| Compound | Case | Theory | Remark | Barrier height ΔE‡ relative to the infinitely separated molecule and glass [eV] | Activation barrier ΔE‡ referenced to the molecule's most stable precursor state at the bond [eV] |
|---|---|---|---|---|---|
| non-crystalline GeSe | reaction Ge-Se + CH3OH → Ge-OCH3 + H-Se of one molecule with one Ge-Se bond, for a representative 2.4 Å Ge–Se bond, attacked Ge coordinated by 2 Se and 2 Ge, leaving Se by 2 Ge, Ge–Se–Ge angle 96° | rev-vdW-DF2 on r2SCAN+rVV10 geometries | barely checked against measurements; a learned potential made the glass; probably about 0.2 eV too low, to judge by coupled cluster on molecules | 2.27 | 2.98 |